Simulation summary

1. WN₁₆S₁₅F₄₈ in Cm, no. 8: HSE06+D3 formation energy from the elements -0.91 eV atom⁻¹
2. ZnCdGeS₄ in I4̄, no. 82: r2SCAN formation energy from the elements -0.68 eV atom⁻¹
3. Na₂PbO₂ (sodium plumbite) in P1̄, no. 2: r2SCAN+rVV10 formation energy from the elements -1.45 eV atom⁻¹
4. Pt₇TbGe₂ in I4/mmm, no. 139: r2SCAN formation energy from the elements -0.72 eV atom⁻¹
5. V₂ZrO₆ in Cm, no. 8: r2SCAN+U formation energy from the elements -2.86 eV atom⁻¹
6. ZrPt₇Na₁₆H₁₆F₆₄ in C2/m, no. 12: r2SCAN formation energy from the elements -2.23 eV atom⁻¹
7. CsAs₃O₈ in C2/c, no. 15: r2SCAN+rVV10 formation energy from the elements -1.51 eV atom⁻¹
8. PtNiMn₂Sb₂ in R3m, no. 160: r2SCAN formation energy from the elements -0.48 eV atom⁻¹
9. Pd₅ZrSi in P4/mmm, no. 123: r2SCAN formation energy from the elements -0.79 eV atom⁻¹
10. Zr₉C₄O₂ in C2/m, no. 12: r2SCAN formation energy from the elements -1.31 eV atom⁻¹
11. CaB₄ (calcium tetraboride) in P4/mbm, no. 127: r2SCAN formation energy from the elements -0.47 eV atom⁻¹
12. WBaTeO₅F₂ in P2₁/c, no. 14: r2SCAN formation energy from the elements -2.52 eV atom⁻¹
13. InPt₈Ac₃ in R3m, no. 160: r2SCAN formation energy from the elements -0.98 eV atom⁻¹
14. Nb₃CuO₈ in P2₁/c, no. 14: r2SCANh formation energy from the elements -2.59 eV atom⁻¹
15. LiIn2PSe2 in I-4m2: r2SCAN+rVV10 formation energy from the elements -0.80 eV atom⁻¹
16. PbCdSbAs in Cc, no. 9: r2SCAN+rVV10 formation energy from the elements 0.02 eV atom⁻¹